Computed values

* SiBiTe3 (space group P-31m, trigonal): r2SCAN+rVV10 m_h* (harmonic average over directions) 0.678 mₑ
* In2S3 (diindium trisulfide) (space group Cmc21, orthorhombic), free-standing 2D crystal, 1L: HSE06+D3 E_vac − E_CBM 4.51 eV
* Sc5Bi4Se (space group I4/mmm), (001) surface, 14.6 Å film: HSE06 calculated band-gap energy 0.00 eV
* Ti4Ru (space group P-1, triclinic): r²SCAN DOS within ~0.4 eV of E_F 1.172 states/eV per atom
* UCuP2 (space group I4/mmm): optB88-vdW DOS within ~0.4 eV of E_F 1.331 states/eV per atom, near-E_F spin polarization 68.14 %, largest on-site spin moment 1.867 μB
* corundum-type V2O3 (space group R-3c), Cl substituting for O, 1 in 24: HSE12s net spin magnetisation per cell 33 μB, largest on-site spin moment 1.773 μB
* Rh2CuAl8 (space group C2/m, monoclinic), substitutional Ge on the Al site (GeAl) (13-fold site), 1 of 24 replaced: HSE06 DOS within ~0.4 eV of E_F 0.218 states/eV per atom
* Na2Li2NpO5 (space group Cm, monoclinic), (010) surface plane, 6.7 Å thick: PBEsol+U (remark: doubtful: it includes the strain energy of another functional's geometry) surface formation energy 0.51 J m-2
* WRu3 (space group I4/mmm, tetragonal), (100) surface plane, 9.5 Å thick: TM work function φ 4.74 eV
* InSbSe (space group Pm, monoclinic): r2SCAN+rVV10 electron effective mass 0.36 mₑ
* Ti2IrGe2 (space group C2/m, monoclinic): r²SCAN unit-cell edge length a 9.641 Å, b-axis length 3.917 Å, unit-cell parameter c 9.434 Å, volumetric mass density 8.948 g/cc, average nearest-neighbor distance 2.526 Å, lattice parameter β (conventional cell) 115.5 deg
* PbAl2TiO6 (space group C2/c, monoclinic), (001) surface plane, 11.1 Å thick: HSEsol+SOC valence band maximum below the vacuum level 7.03 eV
* ZnGeO3 (space group Pnma): HSE06 calculated band-gap energy 3.86 eV
* Ti2VCN2 (space group I4/mmm, tetragonal), (001) surface plane, 12.7 Å thick: HSE06 (remark: doubtful: it includes the strain energy of another functional's geometry) surface formation energy 1.01 J m-2
* D019 WCo3 (space group P63/mmc, hexagonal): LDA (remark: doubtful: it includes the strain energy of another functional's geometry) formation energy per atom -0.14 eV/atom
* Fe4Pd4Ni (space group I4/mmm, tetragonal), (100) surface plane, 8.0 Å thick: HSEsol largest on-site spin moment 3.466 μB